Computed values

Formula, Symmetry, System, Theory, Remark, Result
cubic Y₂O₃, "Ia3̄, no. 206", "defect pair of the oxygen self-interstitial and the oxygen self-interstitial, charge 0, C1 symmetry, local vibrational mode: the highest of 2, mainly a stretch of O-O", r2SCAN, "its lab check passed, but had no case like this", Δω_harm (¹⁶O → ¹⁸O at both defect O atoms) -21.1 cm-1; harmonic ¹⁶O → ¹⁸O isotope shift for an O atom 1.47 Å from the defect O atom -31.6 cm-1
tellurobismuthite (Bi₂Te₃), -, oxygen interstitial, r²SCAN+rVV10, -, Bader charge on O for defect charge state q = 0 -1.19 e; Bader charge on O for defect charge state q = -2 -1.21 e
"thermal ALD of NiAl on Al/Ni-terminated NiAl(110) from Ni(dmap)2, then AlH3(N(CH3)3)", -, "doses: 10 Pa for 2 s then 100 Pa for 10 s, with 5 s purges, dmap: 1-dimethylamino-2-propoxide", a mean-field microkinetic model on rev-vdW-DF2 (worse than guessing on published processes), "this model missed its lab check; growth from the precursor alone may be false; the model has no sink for the precursor's carbon, so any that stays limits growth; unlimited, CVD-like growth from an endless supply of gas, off the film's composition, with solid C favoured; the amount may depend on the film's assumed reach; the co-reactant alone keeps depositing its own metal", net Al deposition per ALD cycle at 300 °C 1.2e+07 atoms/nm²; net Ni deposition per ALD cycle at 300 °C 93 atoms/nm²; net Al deposition per ALD cycle at 400 °C 1.1e+07 atoms/nm²; net Ni deposition per ALD cycle at 400 °C 570 atoms/nm²
a Si dangling bond (backed by three Si) with added SH near the interface of HfSiO4 on Si(001), -, "0.6 Å into the Si from interface 2, the lower (001) face of Si against HfSiO4", HSE06, one site in one model; its depth differs with its charge, total spin magnetic moment (q = 0) 0.00 μ_B
PtCoO2, R-3m, "delafossite structure, in shear on (0001) along [01-10], other stresses relaxed", r2SCAN, -, Pt-O bond length (most elongated bond of this type) under a shear strain of 0% 1.999 Å; Pt-O bond length (most elongated bond of this type) under a shear strain of 1.4% 1.999 Å; Pt-O bond length (most elongated bond of this type) under a shear strain of 3.5% 2.000 Å; Pt-O bond length (most elongated bond of this type) under a shear strain of 7% 2.002 Å; Pt-O bond length (most elongated bond of this type) under a shear strain of 10.5% 2.007 Å; Pt-O bond length (most elongated bond of this type) under a shear strain of 14% 2.013 Å
Ag substituting for Al at the Σ5 (310)[001] symmetric tilt grain boundary in θ-CuAl2, -, "substituting for Al 2.2 Å from the boundary plane, one solute atom per 0.91 nm²", r2SCAN, not checked against measurements, E_seg relative to a substitutional site in bulk CuAl₂ (negative if bound) -0.12 eV
the reaction CH2CCH2* → CH2CCH* + H* on Al/Cu-terminated η2-CuAl(001) (axes b < c < a), -, -, harmonic transition-state theory on r²SCAN+rVV10//rev-vdW-DF2, the same calculation in rev-vdW-DF2 missed its lab check on barriers, log10(k_f/s⁻¹) at 200 °C -4.5; log10(k_f/s⁻¹) at 300 °C -1.4; log10(k_f/s⁻¹) at 400 °C 0.8; log10 of the backward rate constant in site⁻¹ s⁻¹ at 300 °C and unit coverages 5.1; log10 of the reactive uptake coefficient per gas-surface collision at T = 300 °C 0.0
"hydroxylated monoclinic HfO₂(1̄11) surface (2.3 terminal OH/nm², 2.3 bridging OH/nm²)", -, "C atom (bonded to 2 H, C and Ru) of intact adsorbed RuCpEt(CO)2, 0.76 nm⁻² coverage", r²SCAN ΔSCF on r²SCAN+rVV10 geometries, not checked against measurements, "core-level C 1s binding-energy shift (relative to C bonded to 2 H, C and Ru in gaseous RuCpEt(CO)2) -0.26 eV; initial-state part of the C 1s shift (relative to C bonded to 2 H, C and Ru in gaseous RuCpEt(CO)2) 0.92 eV; final-state (screening) part of the C 1s shift (relative to C bonded to 2 H, C and Ru in gaseous RuCpEt(CO)2) -1.18 eV"
gas-phase dissociative ionization e⁻ + RhCp(CO)(thf) → RhCp(CO)⁺ + THF + 2 e⁻, -, thf: tetrahydrofuran, B2GP-PLYP-D3(BJ)//ωB97X-D3(BJ), not checked against measurements, 0 K thermochemical limit for the reaction 7.99 eV
"SnSSe monolayer (S-Sn-Se from the bottom) on ZrS₂, the upper layer displaced by 5/6 of the long diagonal of the cell relative to AbC CbA stacking", -, "AbC AcB at 1/3, sites lettered bottom first, anions capitalized, common strained lattice", r²SCAN+rVV10, not checked against measurements, total energy minus that of the AbC AcB-stacked structure 48.53 meV per unit cell; interlayer separation measured between the facing planes of atoms 3.395 Å; electrostatic potential of the top vacuum region relative to the bottom one 350.8 mV
cubic Mo₃Al, "Pm3̄n, no. 223", "scandium at the aluminum position, Δμ_i ≤ 0 and vacancy E_f ≥ 0 as the only bounds on the rich limits, no limits from other compounds", PBEsol on r²SCAN geometries, not checked against measurements, "Sc impurity formation energy in the Mo-rich limit, referenced to bulk Sc 0.76 eV; Sc impurity formation energy in the Al-rich limit, referenced to bulk Sc 1.71 eV"
amorphous gallium-zinc oxide (5:1 Ga:Zn), -, "O atom (bonded to 3 Ga; 3.53 Å from the defect) (the lower in coupling of 2 such) at interstitial H (charge -1; as a hydroxyl; nearest metals Ga at 2.4 Å, Ga at 2.6 Å, Ga at 2.7 Å, Zn at 3.0 Å and Ga at 3.2 Å)", LAK on r²SCAN geometries, such values missed their lab check; a learned potential made the glass; metals trap two of the electrons, ¹⁷O QCC (C_Q) 4.51 MHz
As vacancy near the HfO₂/Ga-terminated GaAs(001) interface, -, "1.8 Å into the GaAs from interface 1, the upper cation-terminated (001) face of GaAs against HfO2, at a site bonded to 4 Ga, Fermi level at the VBM of GaAs, against grey As", r2SCAN, one site in one model; includes a wider rearrangement of the stack; not converged with the cell's size; not checked against measurements, formation energy for a defect charge of -2 4.99 eV
originally adsorbate-free amorphous InGaZnO₄ following an uptake of 12.0 HCl per nm², -, "reaction HCl(g) → HCl(surface, split or whole), 1.16 nm^2 surface supercell", HSE06//r²SCAN+rVV10, "not checked against measurements; a rebuilt layer, which a real surface needn't reach; one patch of a glass that a learned potential made", average ΔE of reaction over the coverage range from 7.7 per nm² to the present coverage -1.14 eV
"P21/c Hf₀.₅Zr₀.₅O₂ with 6.25% of the cations replaced by Tm, charge-balanced by O vacancies at 1.56% site concentration", -, "relaxed lattice parameters and positions (zero stress), one Hf₁₅Zr₁₅Tm₂O₆₃ SQS, no configurational averaging", r²SCAN+rVV10, -, effective CN of Tm 6.8; average first-shell bond length of Tm 2.251 Å; effective CN of Hf 6.6; average first-shell bond length of Hf 2.123 Å; effective CN of Zr 6.6; average first-shell bond length of Zr 2.137 Å
quartz-type GeO₂, -, "bromine at the oxygen position, each chemical potential set to the energy per atom of the pure element", r²SCAN with HSE06 band edges, not converged with the cell's size; not checked against measurements, defect formation energy at mid-gap 2.57 eV; stable charge state q at midgap E_F 1 e
Ru(0001) slab with an ordered (2×2) overlayer of O adatoms in threefold hcp positions (¼ monolayer), -, "surface Ru atom (bonded to H and 9 Ru; 1.2 Å below the adsorbate-free surface's top heavy atom) beside intact adsorbed 2,2,6,6-tetramethyl-3,5-heptanedione (enol), 0.57 nm⁻² coverage", r²SCAN on r²SCAN+rVV10 geometries, -, "initial-state Bader charge of Ru (no core hole) 0.01 e; final-state partial charge on Ru from Bader analysis, including the charge of the core hole -0.26 e"
HfNF₃(a) → HfNF₂(a) + F(a) on HfN(100)-Hf/N, -, -, RPBE//rev-vdW-DF2, this method puts whole depositions too far uphill, reaction energy for separately adsorbed reactants and products 0.46 eV
"homogeneous gas-phase reaction of the Ta(N(CH₃)₂)5 precursor with SiH₂Cl₂ (silylated product Ta(N(CH₃)₂)4(SiHCl₂), byproduct HN(CH₃)₂)", -, -, ωB97X-D3(BJ), -, "TS entropy at 298 K and 1 bar relative to separated reactants (singlet pathway, step 2 of 2) -203.7 J/(mol K); ΔZPVE (TS minus isolated reactants, singlet PES, step 2 of 2) 20.0 kJ mol⁻¹"
amorphous oxide with a metal composition of In:Ga:Zn = 2:3:1, -, "O atom (bonded to 1 In and 2 Ga; to 1 In and 3 Ga without the defect; 2.81 Å from the defect) at interstitial H (charge -1; as a hydroxyl; nearest metals In at 2.6 Å, Ga at 2.8 Å, In at 2.9 Å, Ga at 3.0 Å and In at 3.1 Å)", r2SCAN, "not checked against measurements; a learned potential made the glass; metals trap two of the electrons, and in HSE06 such forms are almost never as stable as charge +1; includes a lasting rearrangement of the glass; without the cell's charged background, about 0.2 eV higher per unit of positive charge; with the core hole its sign may differ", "initial-state O 1s core-level binding energy shift relative to the O average in the defect-free film -0.04 eV; ΔE_B(O 1s, initial state) with respect to the same site in the defect-free cell -0.62 eV"
α-Al₂O₃, "R3̄c, no. 167", "nitrogen interstitial, total magnetic moment 2 μB for q = +1 and 1 μB for q = 0", HSE06, the same atoms are lower as another defect, donor level (0/+) above E_v 2.34 eV; donor ionization energy (0/+) 5.77 eV
crystalline InGaZnO₄ (R3m) at a substitutional Re doping level of 1.4×10²¹/cm³ (Zn-site fraction 11.1%), -, "structure with Ga and Zn occupying different layers, periodically repeated neutral dopant, undoped r2SCAN lattice parameters, site symmetry 1, scalar-relativistic", LAK on r²SCAN geometries, "not checked against measurements; another form is close in energy, and other methods may prefer it", "first moment of the majority-spin Re d-derived conduction-band level, measured from the VBM 5.14 eV; minimum energy of the spin-majority Re d level in the CB, measured from the valence band maximum 4.94 eV; top of the Re d level in the majority-spin channel of the conduction band above the valence band maximum 5.30 eV; filling of the majority-spin Re d level in the conduction band 0.0 %; rhenium share of the majority-spin Re d band in the conduction band 37 %"
"an As dangling bond (backed by one Al, one Ga and one In) near the interface of Al2O3 on As-terminated In0.5Ga0.5As(001)", -, "1.1 Å into the In0.5Ga0.5As from interface 1, the upper As-terminated (001) face of In0.5Ga0.5As against Al2O3, total charge 0, reaction: As-H + H2O → As-OH + H2", HISS, "one path at one site in one model; an end point may not be fully relaxed; may include a change elsewhere in the stack; more than one step, with one saddle converged; not checked against measurements", transition-state energy E_TS referenced to the isolated neutral passivated dangling bond and H₂O(g) 2.02 eV
tetragonal HfSiO₄, "I4₁/amd, no. 141", "cobalt at the hafnium position, charge 0, spin 5/2, about Cs symmetry, nucleus: Hf with 8 O at 2.08 to 2.28 Å, 3.84 Å from the atom with the most spin", PBEsol on HSE06 geometries, hardly checked against measurements for such a metal; the isotropic part lacks core polarization, ¹⁷⁷Hf Fermi contact hyperfine interaction -2.29 MHz; ¹⁷⁷Hf anisotropic hyperfine parameter b (A∥ = a + 2b) -0.05 MHz
tetragonal NbAl₃, "I4/mmm, no. 139", "boron interstitial migration, direction of maximum diffusivity, only weakly anisotropic, in 1 bar B₂H₆ + 1 bar H₂, extrapolated from the dilute limit ignoring compound formation", PBEsol + harmonic transition-state theory on rescaled r²SCAN geometries and vibrations, not checked against measurements, "log10 P (permeability in atoms/m/s, T = 100 °C) -21.4; log10 P (permeability in atoms/m/s, T = 400 °C) 0.5; log10 P (permeability in atoms/m/s, T = 800 °C) 10.8"
BP (F-43m) with Ge on 3.12% of the P sites (1.3×10²¹ cm⁻³), -, "periodic array of neutral dopants, at the undoped r2SCAN lattice, no spin-orbit coupling", HSE06 on r²SCAN geometries, not checked against measurements, E_VBM − E_F of the pure host at equal hole concentration with a homogeneous compensating background charge 0.365 eV
Al(acac)I2* on Al-terminated Ni₂Al₃(101̄1), -, acac: acetylacetonate, r²SCAN+rVV10//rev-vdW-DF2, "the same calculation in rev-vdW-DF2 missed its lab check on binding energies; some starts fell apart, so it may be short-lived", "G_ads (harmonic), 10 Pa, 200 °C -1.54 eV; G_ads (harmonic), 10 Pa, 300 °C -1.21 eV; G_ads (harmonic), 10 Pa, 400 °C -0.89 eV"
Al₂O₃ on (001) germanium, -, added N atom (bonded to 3 Ge at 1.90 to 1.92 Å; 1.2 Å into the Ge from the interface) at a Ge dangling bond (backed by three Ge) with N in place of the Ge (charge -2; 1.2 Å into the Ge from the interface) in a stack, HSE06 ΔSCF, atoms' shifts narrowly missed their lab check; one small model of the interface, "N 1s BE (vs. Ge VBM, calibrated to one measured peak) 396.15 eV"
cubic diamond (C), -, "defect pair of a boron substitutional and a nitrogen substitutional, charge -1, spin 1/2, about Cs symmetry, nucleus: C with 4 C at 1.53 to 1.55 Å, 2.36 Å from the atom with the most spin, mean of 2 alike", r²SCAN on HSE06 geometries, -, Voronoi atomic spin population ρ 0.028 electrons
GaAs (F-43m) with Hg replacing 3.12% of the Ga atoms (6.9×10²⁰ cm⁻³), -, "periodic neutral impurities, r2SCAN lattice of the undoped host, spin-orbit coupling neglected", r2SCAN, not checked against measurements, calculated intrinsic band gap of the host material 0.926 eV
reaction Rh(C2H4)2(acac)* → Rh(CH3C(O)CHC(CH2)O)(C2H4)2* + H* on Rh(111) precovered with 10.2 O per nm², -, "1.57 nm² cell, acac: acetylacetonate", r²SCAN+rVV10//rev-vdW-DF2, the same calculation in rev-vdW-DF2 missed its lab check on clean surfaces' barriers; the energy of spin polarization is rev-vdW-DF2's; any barrier to entering the layer is left out; the slab's lower magnetic state isn't used, E_TS relative to the gas-phase reactant -0.68 eV
(111)-oriented germanium passivated with one hydrogen atom on each topmost atom, -, "ordered monolayer of the alkene C6H12 (Ge-H* + R-CH=CH2 → Ge-CH2CH2R*, R = butyl), coverage 3.61 molecules nm⁻², 1 per surface cell", optB88-vdW on rev-vdW-DF2 geometries, this kind of calculation missed its lab check; such changes were mostly too negative, "vacuum level shift ΔE_vac on coating, excluding band bending -0.71 eV"